Simulation summary

Mg at the Sc position (MgSc) in bixbyite O3Sc2 (24d site, coordinated by 6 O at 2.12 Å on average, elemental reservoirs) was studied in rev-vdW-DF2 with HSE06 band edges (remark: not checked against measurements), where its formation energy ΔEf with the Fermi level at the center of the bandgap equals 2.93 eV and its thermodynamically stable charge state at EF = E_VBM + Eg/2 equals -1 e. the gas-phase reaction [PbH2]2 → 2 PbH2 was studied in a collision-limit estimate on ωB97M(2)//PBE0-D3(BJ) (remark: not checked against measurements), where its log10 of the upper limit to the high-pressure-limit rate constant (s⁻¹) at 200 °C equals 1.9, its log10 of the upper limit to the high-pressure-limit rate constant (s⁻¹) at 300 °C equals 4.5 and its log10 of the upper limit to the high-pressure-limit rate constant (s⁻¹) at 400 °C equals 6.3. The reaction Si-C + HF → Si-F + H-C of one molecule with one Si-C bond in Si40C44H60 model of a-SiC:H at 42 at% H (attack at Si in 4-fold C coordination, breaking a typical 1.89 Å bond to C, which has 2 H and 2 Si nearest neighbors and bond angles of 105°, 107° and 115° with that bond) was studied in r2SCAN+rVV10 (remark: the glass is a bond-switching model; the highest of 2 saddles; a higher saddle may lie on the way), where its calculated Γ-point band gap of the cell at the transition state equals 2.49 eV. Within HSE06-D3(BJ)//r2SCAN+rVV10, the reaction AlMe3 → AlMe2* + Me* (AlMe3 = trimethylaluminium) at a full inhibitor layer of aniline (bound by aniline + OH* → C6H6N* + H2O; 4.5 per nm²), less one molecule per cell, on OH-terminated amorphous Al2O3 (7.2 OH nm⁻²) (A = 1.11 nm² per cell) (remark: not checked against measurements; one patch of a glass that a learned potential made; the slab has a lower form) is found to have a ΔETS (vs. separated reactants) of -0.57 eV, a transition-state energy relative to the adsorbed state of 0.42 eV, a transition-state energy difference between the inhibited and uninhibited surfaces (inhibited − uninhibited, each at its best site) of 0.76 eV and a ΔE, separated reactants → adsorbed products of -1.22 eV. Within HSE06 hybrid DFT, interstitial oxygen in amorphous indium gallium oxide (In:Ga = 2:1) (at a site where it rests at charge 0 as a peroxide ion, with O bonded to Ga at 2.03 Å, In at 2.17 Å, In at 2.58 Å, and O bonded to Ga at 2.13 Å, In at 2.23 Å, Fermi level at the conduction band minimum, against ½O2) (remark: a learned potential made the glass; not checked against measurements, and a related check on crystals missed; one site in one model) is found to have a formation energy of the defect in the 0 charge state of 0.69 eV and a formation energy of the defect in the -2 charge state of -0.22 eV. the Σ59 (7-13)[11-2] symmetric tilt grain boundary in rock-salt TiN was studied in r2SCAN meta-GGA, where its largest interstitial site radius, taken to the nearest atomic centre rather than the atom's surface equals 2.11 Å. Mo(NH)Br4 adsorbed on Mo/N-terminated β-Mo2N(001) was studied in rev-vdW-DF2, where its Bader net charge Q_ads equals -1.31 e, its ΔΦ upon adsorption (1 adsorbate per 1.08 nm²) equals 1.17 eV and its wavenumber of the stiffest harmonic adsorbate mode equals 3357 cm^-1. LiPtIn2 (Fm-3m) was studied in r2SCAN + Boltzmann transport with electron-phonon scattering (remark: this method missed its lab check on Hall coefficients for a constant mean free path), where its weak-field ordinary Hall coefficient at 295 K equals 1.33 ×10⁻¹⁰ m³/C and its μ_Hall (T = 295 K, e-ph scattering only) equals 15 cm²/Vs.